Computed values

Mo5W4Nb (space group P4/mmm, no. 123) | MS-PBEl (remark: doubtful: the k-mesh, or the interpolation on it, may be too coarse) | density of states within about 0.2 eV of the Fermi level 0.590 states/eV per atom
B3P2As (space group Pmm2, no. 25), under 8 GPa pressure | SCAN0 | theoretical smallest direct gap 2.740 eV
ordered Si0.5Sn0.5 (space group P-3m1, no. 164), uniaxial strain ∥ [11-20]: +2% | r2SCAN | volume 27.5 Å³/atom
Cu7Au3 (space group C2/m, no. 12), uniaxial strain ∥ [100]: +2.4% | r2SCAN | longest distance from Au to its first shell of neighbours 2.832 Å | mean transverse strain -0.890 %
C7H4BrNS (space group P21), at 4.5 GPa | HSE06+D3 | electron effective mass 1.42 m_e
tantalum monophosphide (TaP) (space group Cmcm, no. 63) | r2SCAN | lattice constant a 3.191 Å | lattice constant b 8.918 Å | lattice constant c 4.343 Å | density 11.39 g/cm³ | mean distance to the nearest neighbour 2.505 Å | shortest distance from P to its first shell of neighbours 2.505 Å [measured: TaP (NbAs type, I41md): density = 10.9 g/cm³]
V2CoNiSi2 (space group P-4m2), +1% biaxial strain in the (001) plane | PBEsol (remark: doubtful) | magnetic moment 0.07 μB/atom
Bi2MgK2Rb2 (space group R-3m, no. 166) | GAM (remark: doubtful: the gap is so narrow that the bands may be crossed or inverted) | theoretical band gap 0.09 eV
silver aluminium diselenide (AgAlSe2) (space group Amm2, no. 38) | HSE06 | theoretical band gap 0.00 eV [measured: AgAlSe2 (chalcopyrite, I-42d): band gap = 2.55 eV]
beryllium telluride (BeTe) (space group P-3m1, no. 164) | LDA | electron effective mass 0.45 m_e
Mo2RuSiN2 (space group P4mm, no. 99) | PBEsol | volume 11.2 Å³/atom
Ag4Al5 (space group P-1) | MACE-MPA-0 (machine-learned potential) | formation energy -0.04 eV/atom
InSiO3 (space group P-31m, no. 162), uniaxial strain ∥ [1-100]: -3% | WC | theoretical smallest direct gap 2.164 eV
Ga5N2AsSb2 (space group I-4m2, no. 119) | HSE06 (remark: doubtful: it includes the strain energy of another functional's geometry) | formation energy 0.03 eV/atom
MnRh2SO8 (space group P2/m) | OFR2 | density of states within about 0.4 eV of the Fermi level 0.362 states/eV per atom | spin polarisation near the Fermi level 8.92 % | largest spin moment on one atom 2.722 μB
HgN2 (space group C2/m, no. 12), under 0.5 GPa pressure | TASK | theoretical band gap 1.22 eV